Calculated properties

L12 Pd3Pt by EAM (force field) → G_H 60.22 GPa, Hill-averaged Young's modulus 166.7 GPa, ΔH_mix from the Fm-3m end members Pd and Pt 21.33 meV atom⁻¹, VRH Poisson's ratio 0.384, longitudinal sound velocity v_l (polycrystalline) 4.685 km/s, transverse elastic wave velocity in the polycrystal 2.031 km/s
BN (space group #42), atomically thin sheet, 3 layers by r2SCAN meta-GGA → ionization energy 5.93 eV
SnSi3SSe7 (space group #1) by r2SCAN meta-GGA → E_form -0.50 eV atom⁻¹
2-MnP4 (space group P-1), (010) surface, 10.7 Å film by DFT (PBEsol) (remark: doubtful) → mean NN distance 2.188 Å, slab thickness between the outermost nuclei 8.986 Å, minimum interatomic distance 2.116 Å
FeCo3 (space group #187), (11-20) facet, 6.1 Å film by DFT (PBEsol) → density of states within about 0.2 eV of the Fermi energy 0.972 states/eV per atom, highest spin moment of any atom 2.851 μB
ZrSnSSe3 (space group #8), atomically thin sheet, 2 layers by r2SCAN meta-GGA (remark: doubtful) → electron affinity 5.38 eV
Al3PAs2 (space group #119), nitrogen dopant on a phosphorus site, 1 in 5 by r2SCAN meta-GGA → a-axis length 3.907 Å, c lattice constant 16.57 Å, mean dopant–neighbour distance over the 4 closest atoms 2.000 Å, lattice volume change on a per-atom basis -4.329 %
Pt3In2 (space group #194), (0001) facet, 20.6 Å film by r2SCAN meta-GGA (remark: doubtful: it includes the strain energy of another functional's geometry) → surface energy γ 1.02 J m-2
HfZrCl8 (space group P2) by PBE+D3(BJ) → average Cl nearest-neighbor distance 2.403 Å
ZnHgSSe (space group R3m), (11-20) surface, 6.1 Å film by PW91 → electron affinity 4.33 eV
LiInS2, film with its surfaces parallel to the (11-20) planes, about 8 Å thick (on the ordered crystal's own axes), with O for the outermost S by DFT (PBEsol) → calculated E_g 2.41 eV
wurtzite ZnO (space group P63mc), (10-10) surface, 11.2 Å film by PW91 → electron affinity 4.99 eV; vs experiment: electron affinity 4.6 eV (single crystal, (10-10) face, sputtered and annealed, extrapolated to time zero after annealing, ARUPS)
Ti4IrNi3Si4 (space group #6), neutral missing titanium atom (next to 2 Ir, 4 Ni and 5 Si), 24-atom cell by r2SCAN meta-GGA → density of states within about 0.4 eV of the Fermi energy 0.652 states/eV per atom
3R-MoSSe (space group #160), atomically thin sheet, 2 layers by r2SCAN meta-GGA (remark: doubtful) → ionization energy 4.58 eV
hexagonal GaTe (space group #194) by DFT-LDA → density of states within about 0.4 eV of the Fermi energy 0.036 states/eV per atom
KInS2 (space group #166), (11-20) facet, 3.9 Å film by DFT-LDA (remark: doubtful: it includes the strain energy of another functional's geometry) → surface energy γ 0.33 J m-2
marcasite-type CuSe2 by r2SCAN meta-GGA → density of states within about 0.2 eV of the Fermi energy 0.487 states/eV per atom
Nb2CO (space group R-3m), (10-10) surface, 3.7 Å film by DFT (PBE) → E_vac − E_F 3.78 eV
B4N2PAs (space group #156), (11-20) facet, 7.4 Å film by DFT-LDA (remark: doubtful: the cells may differ in a second way, such as a distortion that only some of them made, so their differences needn't come from the stated change) → calculated E_g 0.51 eV
HfSeTe, I substituting for Te in a sheet, 8.33% I by DFT (PBEsol) (remark: doubtful) → E_vac − E_F 4.51 eV
PbGeSi4C4Sn2 (space group Cm) by DFT (PBE) → calculated E_g 0.00 eV
beta-SiC, (110) facet, 9.2 Å film, hydrogen-capped by GLLB-SC → calculated lowest direct bandgap 3.477 eV; vs experiment: bulk SiC (3C, F-43m): smallest direct gap 6.0 eV (298 K)
Al3InB2N6 (space group #1) by PET-OMat-S (machine-learned potential) → E_form -0.95 eV atom⁻¹
NiAl3 (space group #62) by DFT (PBEsol) → E_form -0.42 eV atom⁻¹; vs experiment: formation enthalpy -150.7 kJ/mol (ε)